DFT results

When the point defect Sn_In (site 3 of 3) in Ca2In8Ga in Cmmm (substituted fraction x = 1/24) is calculated with GGA-PBEsol, the DOS near EF (about ±0.4 eV) is 0.446 states/eV per atom.